First-principles data

indium copper sulfide (InCuS) (space group No. 28); optB88-vdW; density of states within about 0.4 eV of the Fermi level 0.194 states/eV per atom
AlBNAs (space group No. 187), +0.5% (0001) biaxial strain; LDA (VWN) (remark: doubtful); hole mass (harmonic mean over directions) 0.952 m_e
WAl3N2 (space group Imm2); PET-MAD-S 1.6 (machine-learned potential) (remark: doubtful: it relaxed to a cell whose proportions differ from the given one's by over 8%); volume 11 Å³/atom
ruthenium cobalt nickel silicide (RuCoNiSi$_6$) (space group No. 156), ε_[11$\bar{2}$0] = +1%, uniaxial; PET-OMat-S (machine-learned potential); energy relative to the unstrained cell 0.395 meV/atom; uniaxial stress, positive in tension 0.960 GPa
FeCoNi2 (space group Pmm2), +0.8% biaxial strain in the (010) plane; GGA-PBEsol; calculated band gap 0.0 eV
CdSSe$_4$ (space group No. 31); r²SCAN+D3(BJ) (remark: doubtful); electron effective mass 1.13 m_e
ordered Ge$_{0.75}$Si$_{0.25}$O$_2$ (space group No. 10), ε_[001] = -1.6%, uniaxial; GGA-PBE; volume 9 Å³/atom
B1 ScP; GGA-PBEsol; density 3.487 g/cm³; mean distance to the nearest neighbour 2.625 Å; lattice constant a 5.249 Å; mean distance from the P site to its 6 nearest neighbours 2.625 Å [measured: density = 3.365 g/cm³ (NaCl type, powder, x-ray density), a = 5.313 Å (NaCl type, powder)]
manganese gold nickel germanide (MnAuNiGe) (space group No. 216); GGA-PBE; magnetic moment 1.0 μB/atom
TaNbP2 (space group Pc), +1.5% biaxial strain in the (001) plane, other dimensions held; GGA-PBE; calculated band gap 0.0 eV
MgCd2Zn2HgO6 (space group Cm); GGA-PBEsol; lattice constant a 12.38 Å; lattice constant b 3.383 Å; lattice constant c 8.266 Å; density 6.661 g/cm³; mean distance to the nearest neighbour 2.045 Å; β of the conventional cell 103.1 °
Zn$_3$Cd$_2$S$_3$Te$_2$ (space group No. 160), biaxially strained by +1% in the (11$\bar{2}$0) plane, cell otherwise fixed; GGA-PBEsol; mean distance to the nearest neighbour 2.451 Å; shortest distance from Cd to its first shell of neighbours 2.512 Å; longest distance from Cd to its first shell of neighbours 2.817 Å